Computed values

Q: What does PBE0-D3(BJ)//ωB97X-D3(BJ) give for the gas-phase dissociative electron attachment e⁻ + Si(NMe2)3(OiPr) → Si(NMe2)2(OiPr)⁻ + NMe2 (remark: not checked against measurements)?
A: The thermodynamic threshold energy at 0 K is 3.02 eV.

Q: What does r2SCAN-D4//ωB97X-D3(BJ) give for the gas-phase dissociative ionization e⁻ + HfMeF → HfMe⁺ + F + 2 e⁻ (remark: not checked against measurements; the spin-orbit correction may lower a closed shell slightly too much)?
A: The thermodynamic threshold energy at 0 K is 13.25 eV.

Q: What does B2GP-PLYP-D3(BJ)//ωB97X-D3(BJ) give for dissociative electron capture by gaseous SnF₃(OH) to give SnF₂(OH)⁻ and atomic fluorine (remark: not checked against measurements)?
A: The thermodynamic threshold energy at 0 K is 0.80 eV.

Task: estimate the r2SCAN-D4//ωB97X-D3(BJ) result for the gas-phase dissociative ionization e⁻ + SiCpMe3 → SiCpMe2 + CH3⁺ + 2 e⁻ (remark: not checked against measurements).
Answer: thermodynamic threshold energy at 0 K 13.75 eV

Q: What does r2SCAN-D4//ωB97X-D3(BJ) give for the gas-phase ion-pair formation e⁻ + Ru(NH3) → Ru⁻ + NH3⁺ + e⁻ (remark: not checked against measurements; a ground state's spin is unsure; an atom's spin-orbit lowering may be too small)?
A: The thermodynamic threshold energy at 0 K is 9.54 eV.

Q: What does PBE0-D3(BJ)//ωB97X-D3(BJ) give for I⁻ production by DEA to gas-phase GeH₃I with GeH₃ as the neutral fragment (remark: not checked against measurements)?
A: The thermodynamic threshold energy at 0 K is -0.11 eV.

Task: estimate the CCSD(T)//ωB97X-D3(BJ) result for the gas-phase dissociative ionization e⁻ + AlCl(NH3) → Al(NH3) + Cl⁺ + 2 e⁻ (remark: not checked against measurements; a structure keeps a stray imaginary mode).
Answer: thermodynamic threshold energy at 0 K 18.02 eV

Q: What does B2GP-PLYP-D3(BJ)//ωB97X-D3(BJ) give for the gas-phase dissociative electron attachment e⁻ + AsMe2(SMe) → AsMe(SMe) + CH3⁻ (remark: not checked against measurements)?
A: The thermodynamic threshold energy at 0 K is 2.55 eV.

Task: estimate the CCSD(T)//ωB97X-D3(BJ) result for the reaction SiCl₂(OH)(g) + e⁻ → SiCl(OH)⁺(g) + Cl⁻(g) + e⁻ (remark: not checked against measurements).
Answer: thermodynamic threshold energy at 0 K 8.57 eV

Q: What does CCSD(T)//ωB97X-D3(BJ) give for the gas-phase dissociative ionization e⁻ + ZnEt(SH) → ZnEt + SH⁺ + 2 e⁻ (remark: not checked against measurements)?
A: The thermodynamic threshold energy at 0 K is 14.07 eV.

Task: estimate the PBE0-D3(BJ)//ωB97X-D3(BJ) result for the gas-phase dissociative ionization e⁻ + Et2O → CH3CHOCH2CH3⁺ + H + 2 e⁻ (parent molecule: diethyl ether).
Answer: thermodynamic threshold energy at 0 K 10.01 eV

Task: estimate the PBE0-D3(BJ)//ωB97X-D3(BJ) result for the electron-induced cleavage of a free W(PF₃)₂ molecule into neutral W(PF₃), the PF₃⁺ fragment ion and 2 outgoing electrons (remark: not checked against measurements; a ground state's spin is unsure).
Answer: thermodynamic threshold energy at 0 K 12.93 eV